Calculated properties

compound  space group  case  method  remark  ΔE_sub [eV]
ZrRh₃B  Pm3̄m, cubic  Au(Rh), site fraction 1/24  r2SCAN  -  2.71
NbRh  P4/mmm, tetragonal  Ta(Rh), site fraction 1/16  OFR2  doubtful: it includes the strain energy of another functional's geometry  1.33
MgAu₅Bi  P4/mmm, tetragonal  Li(Au) (12-fold site), site fraction 1/20  HSE06  -  -0.66
HfZr2TaSe8  C2/m  Sb substituting for Se (site 4 of 4), 1 in 16  LDA  doubtful: it includes the strain energy of another functional's geometry  2.09
ScVCr2O6  R3  Mg substituting for Cr (site 1 of 2), 1 in 8  PBEsol  -  -1.97
BeCdSn₂As₄  I4̄, tetragonal  Bi(Sn) (site 2 of 2), site fraction 1/8  PBEsol  -  1.17
CdZn₂STe₂  Imm2, orthorhombic  Cl(S), site fraction 1/5  WC  doubtful: it includes the strain energy of another functional's geometry  0.97
rutile IrO₂  -  Nb(Ir), site fraction 1/8  PBEsol  -  -5.20
Ti₂NbMo₃N₆  R3, rhombohedral  Zr(Ti) (site 1 of 2), site fraction 1/8  PBEsol  -  0.69
Y₂ScAs₂  P4/mbm, tetragonal  Sb(As), site fraction 1/12  LDA  doubtful: it includes the strain energy of another functional's geometry  0.98
Sr₃Mg₄La  P4/mmm, tetragonal  Na(Sr) (8-fold site), site fraction 1/12  r2SCAN  -  0.59
FrScSe₂  P6₃/mmc, hexagonal  Rb(Fr), site fraction 1/8  LDA  doubtful: it includes the strain energy of another functional's geometry  -0.15
VCr4Al  F-43m  Mn substituting for Cr, 1 in 16  HSE06  -  0.55
Pb₃TiSn₂O₉  P3m1, trigonal  Bi(Pb) (site 3 of 3), site fraction 1/6  vdW-DF-cx  doubtful: it includes the strain energy of another functional's geometry  1.70
Sc₄Al₃N₇  Cm, monoclinic  O(N) (site 4 of 7), site fraction 1/21  MACE-MPA-0 (machine-learned potential)  -  -3.31
Mn₂Au₃Al  P4mm, tetragonal  Pt(Au) (next to 4 Al, 1 Au and 5 Mn), site fraction 1/12  r2SCAN+rVV10  doubtful: it includes the strain energy of another functional's geometry  -1.13
Mg₂AuIn  P4/mmm, tetragonal  Pb(In), site fraction 1/8  N12  doubtful: it includes the strain energy of another functional's geometry  0.36
NbPd₅Zn  P4/mmm, tetragonal  Li(Zn), site fraction 1/4  PBEsol  -  0.80
Hf₂SnS₅Se  P3m1, trigonal  P(Se), site fraction 1/4  mBEEF  doubtful: it includes the strain energy of another functional's geometry  2.49
Bi₂InSb₃Te₉  P3m1, trigonal  Pb(Bi) (site 1 of 2), site fraction 1/6  HSE06+D3(BJ)  doubtful: it includes the strain energy of another functional's geometry  0.15
MgCd₅S₂Se₄  R3, rhombohedral  As(Se) (next to 3 Cd and 1 Mg), site fraction 1/8  LDA  doubtful: it includes the strain energy of another functional's geometry  2.38
Ti₃Zn₃N  Fd3̄m, cubic  Mg(Zn) (6-fold site), site fraction 1/12  r2SCAN+rVV10  -  1.04
Hf₄S₃Se₅  P3m1, trigonal  Te(Se) (site 4 of 5), site fraction 1/20  rVV10  -  0.91
Cd₂Hg₂STe₃  Pmm2, orthorhombic  As(Te) (site 1 of 3), site fraction 1/12  PBEsol+D3(BJ)  doubtful: it includes the strain energy of another functional's geometry  1.02
TiTaMoAl  P4mm  Hf substituting for Ta, 1 in 8  PBEsol  -  -0.04
Hf3Ir2CuAl3  P31m  In substituting for Ir, 1 in 6  PBEsol  -  2.60
Ca₄Zn₂Al  R3̄m, rhombohedral  Ge(Al), site fraction 1/4  PET-OMAD-S (machine-learned potential)  -  -0.85
rocksalt InP  -  Al(In), site fraction 1/16  OFR2  doubtful: it includes the strain energy of another functional's geometry  -0.37
In₄P₂AsSb  I4̄2m, tetragonal  S(As), site fraction 1/4  PBEsol+D3  doubtful: it includes the strain energy of another functional's geometry  -0.25
In₂Al₄As₃Sb₃  P3m1, trigonal  Sn(Sb) (site 3 of 3), site fraction 1/12  LDA  doubtful: it includes the strain energy of another functional's geometry  0.49
Ni₂Ge  P6̄2m, hexagonal  Al(Ge) (site 1 of 2), site fraction 1/9  r2SCAN  -  -0.34
MgAu₂Sn  P4/mmm, tetragonal  Li(Au), site fraction 1/16  HSE06  -  -0.34